Simulation summary

O-site P in free-standing BiOCl single layer | HSE06 (remark: one charge is never the lowest in HSE06 (negative U); such values missed their lab check) | ε(0/1+) − Ev 3.31 eV | Ec − ε(0/1+) 0.46 eV | CTL (+1/0) w.r.t. vacuum -4.87 eV | ε(1−/0) − Ev 1.55 eV | Ec − ε(1−/0) 2.22 eV | CTL (0/-1) w.r.t. vacuum -6.63 eV
theta-aluminum(III) oxide, N(O)–H(i), in its lowest form at each charge | DD-r²SCAN (remark: the pair may not be bound; its two charges lie on unlike sites or axes; not checked against measurements) | ε(2−/0) − Ev 7.08 eV | linear pressure coefficient of ε(0/-2) − E_VBM 19 meV/GPa | pressure coefficient of the energy separation from the (0/-2) level up to the CBM 27 meV/GPa
aluminium nitride (AlN), Ca(Al)–V(Al), net spin 1 μB at charge +1 and 0 μB at charge 0 | DD-r²SCAN (remark: the same atoms are lower as another defect) | ε(0/1+) − Ev 1.94 eV | Ec − ε(0/1+) 4.71 eV
GeAsSe [Pnna], point defect Bi(Se) | DD-RSH-CAM (remark: spin-orbit coupling matters here, and is left out; this method missed its lab check) | ε(0/1+) − Ev 0.89 eV | Ec − ε(0/1+) 1.57 eV | ε(1−/0) − Ev 1.57 eV | Ec − ε(1−/0) 0.89 eV
ordered Hf0.5Zr0.5O2 [P21], point defect Cr(i), an ordered alloy | DD-RSH-CAM (remark: a lower state may be missing; less sure for a partly filled d or f shell; an unsure finite-size correction; this method missed its lab check) | ε(4+/5+) − Ev 0.36 eV | Ec − ε(4+/5+) 6.37 eV
3C-carborundum [F-43m], point defect Si(i), net spin 1 μB at charge +3 and 2 μB at charge +2 | r²SCAN (remark: the spin is unsure; depends on the cell's size; this method missed its lab check) | ε(2+/3+) − Ev 1.26 eV | Ec − ε(2+/3+) 0.46 eV
Si on Ge's site in free-standing monolayer GeSe (puckered) | r²SCAN+rVV10 + spin-orbit coupling (remark: one charge is never the lowest in HSE06 (negative U); such values missed their lab check) | ε(1−/0) − Ev 1.87 eV | Ec − ε(1−/0) -0.30 eV | CTL (0/-1) w.r.t. vacuum -3.10 eV
Te on Se's site beside a vacancy of Se across the layer in free-standing monolayer 2H-WSe2 | dielectric-dependent range-separated hybrid r²SCAN (remark: such values missed their lab check) | ε(1−/0) − Ev 1.96 eV | Ec − ε(1−/0) 0.62 eV | CTL (0/-1) w.r.t. vacuum -3.81 eV
aluminium arsenide (AlAs), point defect Cu(Al), in its lowest form at each charge | DD-r²SCAN (remark: the spin is unsure; not checked against measurements) | ε(1−/0) − Ev 0.61 eV | linear pressure coefficient of ε(0/-1) − E_VBM 3 meV/GPa | pressure coefficient of the energy separation from the (0/-1) level up to the CBM -22 meV/GPa
ZrSiO4 [I41/amd], La on Zr's site next to interstitial H, in its lowest form at each charge | HSE06 (remark: the pair may not be bound; not checked against measurements) | ε(2−/0) − Ev 5.00 eV | linear pressure coefficient of ε(0/-2) − E_VBM 5 meV/GPa | pressure coefficient of the energy separation from the (0/-2) level up to the CBM 23 meV/GPa
beta-Ga2O3 [C2/m], vacancy of Ga next to interstitial H, on the Ga site with 4 O neighbours at a mean 1.84 Å, net spin 2 μB at charge +2 and 1 μB at charge +1 | HSE06 (remark: the same atoms are lower as another defect) | ε(1+/2+) − Ev 1.09 eV | Ec − ε(1+/2+) 3.12 eV
BN [F-43m], interstitial N, net spin 1 μB at charge 0 and 0 μB at charge -1 | r²SCAN (remark: this method missed its lab check) | ε(1−/0) − Ev 2.79 eV | Ec − ε(1−/0) 2.20 eV